crystal & space group & theory & volume [Å³ per atom] \\
\hline
monoclinic Pb₂ZrSnO₆ & Cm & DFT (r2SCAN) & 14.2 \\